DFT results

When BiOF (bismuthyl fluoride) (space group No. 62) is calculated with r²SCAN+rVV10, the B/G ratio is 2.29, the longitudinal speed of sound is 3.64 km s⁻¹, the v_t is 1.91 km s⁻¹, the mean sound speed is 2.14 km s⁻¹, the θ_Debye is 262 K and the lower limit of lattice thermal conductivity is 0.71 W m-1 K-1.
We ran r2SCAN on La2NbRh4As3 (space group No. 115) (remark: metallic, and in good metals electrons carry most of the heat) and found that its B/G ratio is 2.53, its longitudinal speed of sound is 5.04 km s⁻¹, its v_t is 2.56 km s⁻¹, its mean sound speed is 2.87 km s⁻¹, its θ_Debye is 322 K and its lower limit of lattice thermal conductivity is 0.80 W m-1 K-1.
We ran r²SCAN+rVV10 on SiAs4Se8 (space group No. 216) and found that its B/G ratio is 5.13, its longitudinal speed of sound is 3.24 km s⁻¹, its v_t is 1.28 km s⁻¹, its mean sound speed is 1.45 km s⁻¹, its θ_Debye is 147 K and its lower limit of lattice thermal conductivity is 0.38 W m-1 K-1.
When ordered Sr0.5Ca0.5Sn3 (space group No. 123) is calculated with r2SCAN (remark: metallic, and in good metals electrons carry most of the heat), the B/G ratio is 1.81, the longitudinal speed of sound is 3.60 km s⁻¹, the v_t is 2.03 km s⁻¹, the mean sound speed is 2.26 km s⁻¹, the θ_Debye is 223 K and the lower limit of lattice thermal conductivity is 0.47 W m-1 K-1.